DFT results

As on S's site in free-standing monolayer 2H-WS2; r2SCAN+rVV10 + SOC (remark: a carrier spreads over the cell; such values missed their lab check); acceptor ionization energy (0/-) 0.47 eV; (0/-) acceptor level below the conduction band 1.25 eV; CTL (0/-1) w.r.t. vacuum -5.26 eV
Hf(NMe2)4 adsorbed on bare monoclinic WO3(001), coverage 0.92 per nm², intact; r2SCAN+rVV10 (remark: the gap nearly closes, so it's sensitive to the cell and method); net Bader charge of the adsorbate 0.67 e; VL shift upon adsorption -1.84 eV; modulus of the adsorbate's Hirshfeld-projected spin magnetic moment 0.49 μ_B
calcium-doped Hf$_{0.5}$Zr$_{0.5}$O$_2$ in the polar Pca2_1 phase, Ca on 3.12% of cation sites with compensating V_O on 1.56% of O sites, (001) film, in-plane biaxial strain +1%, a single quasi-random Zr$_{16}$Hf$_{15}$CaO$_{63}$ configuration; PBEsol (remark: not checked against measurements); mean strain-clamped static permittivity, electronic plus ionic 25.4; film k value (static, out-of-plane, fixed strain) 26.3; average ion-clamped dielectric constant ε$_∞$ 5.26; ε$_{11}$^S (static, a = long axis) 22.0; strain-clamped static dielectric constant ε$_{bb}$ 27.9; ε$_{33}$^S (static, polar axis c) 26.3
Cl-terminated rutile TiO$_2$(110) with terminal and bridging chlorine coverages of 2.6 and 2.6 nm⁻², respectively, etch step *TiCl + *O + HF(g) + HF(g) → *TiCl-F + *O-H + HF(g) (HF splitting its H-F bond over TiCl and O, with a second HF as the proton's relay), A = 1.15 nm² per surface cell; r2SCAN+rVV10 (remark: not checked against measurements; includes the strain of a crowded layer; no saddle was found; sensitive to the slab's thickness; the barrier from the intact adsorbed state is unknown); ΔE‡ relative to the initial state 0.00 eV
MeOH adsorbed on TiN(111), with a full layer of NH in the places of the next N, molecularly adsorbed at 1.08 per nm²; RPA@PBEsol//r2SCAN+rVV10 (remark: not checked against measurements; an idealized termination); E$_{ads}$ (negative for stable adsorption) -0.32 eV
isolated system of one neutral nitrogen atom and one neutral silicon atom, lowest electronic state found, relative to the separated-atom limit; scalar-relativistic LDA (remark: not checked against measurements; the basis may hold a barely bound electron too tightly); interaction energy ΔE$_{int}$ at 0.15 Å 3880.7 eV
hydrolytic Si–N scission by the acid H$_3$O⁺(aq) in a Si(OH)$_3$-NH$_2$ cluster representing silicon nitride, 2 extra explicit H2O, [etchant] = 1 M, associative pathway; r2SCAN-D4/SMD//B3LYP-D4 (remark: this method missed its lab check; the change with temperature is unreliable; ωB97M-V's Si-N barriers are far below those from measured etch rates); log10 of the reaction rate per bond in 1/s from the Eyring equation at 80 °C with 1 M etchant 8.9; log10 of the reaction rate per bond in 1/s from the Eyring equation at 160 °C with 1 M etchant 9.8
α-cristobalite SiO$_2$(101) surface with a single-silanol density of 4.9 nm⁻², reaction O-Zr(NMe2)3* → O-ZrH(NMe2)2* + MeN=CH2 (β-hydride elimination; following O-H* + Zr(NMe2)4 → O-Zr(NMe2)3* + HNMe2; the grafted Zr is bonded to one O and one OH of the surface), lateral cell area of 1.63 nm²; transition-state theory on r2SCAN+rVV10 (remark: not checked against measurements; the products lie above the transition state); log10[k(100 °C)/s⁻¹] -8.5; log10[k(200 °C)/s⁻¹] -4.1; log10[k(300 °C)/s⁻¹] -1.2; log10[k(400 °C)/s⁻¹] 0.8